strontium ruthenium oxide (Sr3Ru2O7) (I4/mmm) / r2SCAN+D3(BJ) / electronic DOS in a window of about ±0.4 eV centered on the Fermi energy 0.258 states/eV per atom / electron spin polarization in an energy window around EF -82.53 % / maximum site-projected spin moment 1.253 Bohr magnetons
rubidium rhodium hydride (Rb3RhH6) (Fm-3m) / DFT-PBEsol / mean atomic volume 16.0 Å^3/atom
HfZrMo2Si2 (Pmn21) / DFT-PBEsol / mean atomic volume 16.3 Å^3/atom
Co5Pt2 intermetallic (C2/m) / BEEF-vdW / electronic DOS in a window of about ±0.2 eV centered on the Fermi energy 1.004 states/eV per atom / electron spin polarization in an energy window around EF -73.21 % / maximum site-projected spin moment 1.757 Bohr magnetons
beryllium calcium oxide (BeCaO2) (I-42d), (001)-plane biaxial strain: +1.5% / DFT-r2SCAN / computed minimum direct energy gap 5.200 eV
HgPb4SSe4 (R3m) / PET-MAD-S 1.6 (machine-learned potential) (remark: without LO-TO splitting) / highest-frequency Γ mode without LO–TO splitting 237 1/cm
ZnSiO3 (R-3c) / MACE-MPA-0 (machine-learned potential) / lowest Γ-point phonon frequency excluding acoustic modes (imaginary reported as negative) -57.49 1/cm
lanthanum molybdenum nitride (LaMoN3) (Ama2) / PET-OMAD-S (machine-learned potential) / mean atomic volume 16.7 Å^3/atom